## K₂Zn₁₃Se₁₄ in P4̄m2, No. 115
HSE06 hybrid DFT results
calculated VBM–CBM gap: 2.24 eV

## ZnGaAl2SiN5 in P21, (10-3) surface
r2SCAN meta-GGA results
surface formation energy: 2.06 J/m2

## Zr2GeSiAsTe in P4/nmm
r2SCAN meta-GGA results
volume per atom: 20.0 Å³ per atom

## Zn₆In₅GaAs₆Te₆ in Pm, No. 6
r2SCAN+rVV10 results
formation enthalpy: -0.44 eV atom⁻¹

## LuHfTaO₆ in P2₁/c, No. 14
HSE06, of the electrons alone, at long wavelengths results
birefringence Δn: 0.056
RI: 2.018

## Cs₁₆Cd₈OTe₁₅ in Pmn2₁, No. 31
r2SCAN+rVV10 results
calculated VBM–CBM gap: 2.33 eV

## YRhO₃ in Cmcm, No. 63
r2SCAN meta-GGA results
total magnetic moment per atom: 0.00 μB/atom

## CdGeTeO₆ in P312, No. 149, point defect V_O⁰
r2SCAN meta-GGA results
change in net magnetic moment per vacancy: 0.00 Bohr magnetons